Calculated properties

[rVV10] rock-salt NZr, (001)-oriented surface, 13.7 Å film: near-Fermi-level density of states (DOS, window half-width ≈ 0.2 eV) = 0.311 states/eV per atom
[PBE] monoclinic Al3Co2 (C2/m): near-Fermi-level density of states (DOS, window half-width ≈ 0.2 eV) = 0.533 states/eV per atom
[PBEsol] cubic NiSi2 (Fm-3m): near-Fermi-level density of states (DOS, window half-width ≈ 0.2 eV) = 0.306 states/eV per atom, average vF = 6.857 10⁵ m/s
[PBE] orthorhombic GeNiPdSi (Pmn21), (100)-oriented surface, 5.0 Å film: near-Fermi-level density of states (DOS, window half-width ≈ 0.2 eV) = 0.387 states/eV per atom
[PBEsol] Ti, (0001) slab, about 12 Å thick, with Al for the outermost Ti: near-Fermi-level density of states (DOS, window half-width ≈ 0.2 eV) = 0.727 states/eV per atom
[PBE] Pb2Si (Imm2), (010) surface, 20.8 Å film (remark: doubtful: the cells may differ in a second way, such as a distortion that only some of them made, so their differences needn't come from the stated change): near-Fermi-level density of states (DOS, window half-width ≈ 0.2 eV) = 0.326 states/eV per atom
[PBEsol] hcp Sc, (10-11)-oriented surface, 5.0 Å film (remark: doubtful: the average over energy may be far from the value at the Fermi level itself, and can even change the other way): near-Fermi-level density of states (DOS, window half-width ≈ 0.2 eV) = 2.279 states/eV per atom
[rev-vdW-DF2] CHfW, (11-20) slab, about 8 Å thick, with Nb for the outermost Hf: near-Fermi-level density of states (DOS, window half-width ≈ 0.2 eV) = 0.602 states/eV per atom
[PBEsol] trigonal CoNiPd (P3m1), (11-20)-oriented surface, 5.2 Å film: near-Fermi-level density of states (DOS, window half-width ≈ 0.2 eV) = 1.206 states/eV per atom, spin polarization near the Fermi level = -76.06 %, maximum local spin moment = 1.997 μB
[vdW-DF2] NbSi2, (0001) slab, about 13 Å thick: near-Fermi-level density of states (DOS, window half-width ≈ 0.2 eV) = 0.700 states/eV per atom
[PBE] MnP-type GePt (Pnma): near-Fermi-level density of states (DOS, window half-width ≈ 0.2 eV) = 0.249 states/eV per atom
[PBE] monoclinic Ge2NiPt (P21/m), (010)-oriented surface, 5.4 Å film: near-Fermi-level density of states (DOS, window half-width ≈ 0.2 eV) = 0.523 states/eV per atom
[LDA] cubic LiZn (Fd-3m), (001)-oriented surface, 8.9 Å film: near-Fermi-level density of states (DOS, window half-width ≈ 0.2 eV) = 0.386 states/eV per atom
[PBE] hcp Y (P63/mmc): near-Fermi-level density of states (DOS, window half-width ≈ 0.2 eV) = 1.937 states/eV per atom
[PBE] Zn, (0001) slab, about 7 Å thick, with Al for the outermost Zn: near-Fermi-level density of states (DOS, window half-width ≈ 0.2 eV) = 0.495 states/eV per atom
[optB86b-vdW] cubic PdSbTe (P213), (001)-oriented surface, 13.3 Å film: near-Fermi-level density of states (DOS, window half-width ≈ 0.2 eV) = 0.451 states/eV per atom